Computed values

Compound & Symmetry & System & Theory & Remark & Result \\
\hline
clean C54-TiSi2(001) & - & C atom (bonded to 2 O and C, and to Si of the surface) of intact adsorbed CF3COOH, coverage 0.64 per nm² & r²SCAN+rVV10 & the thin slab distorts; the surface is metastable, as it has a lower form & shortest bond length C-O 1.40 Å; longest bond length C-O 1.45 Å; bond length C-C 1.52 Å; bond length C-Si (to the surface) 1.99 Å; height above the adsorbate-free surface's top heavy atom 1.7 Å \\
gas-phase reaction RuF3 + H2 → RuHF2 + HF & - & - & ωB97M(2)//PBE0-D3(BJ) & not checked against measurements; oxidative addition wasn't searched & activation enthalpy at 298 K (one step, from separated reactants) 44.3 kJ/mol \\
Ru(cyclo[C(CHCH3)CHCHCHCH]) adsorbed on Ru(10-11) & - & - & rev-vdW-DF2 & this method missed its lab check & formation energy (against Ru(s), CH4(g) and H2(g)) 5.40 eV \\
alpha-quartz silica & P3221 & (H(i)–H(i)) defect complex, charge -1, spin 1/2, about C2 symmetry, nucleus: Si with 4 O at 1.58 to 1.63 Å, 2.71 Å from the atom with the most spin, mean of 2 alike & DD-PBE0 on HSE06 geometries & this charge is never the stable one & net spin on the atom (in its Voronoi cell) 0.002 electrons \\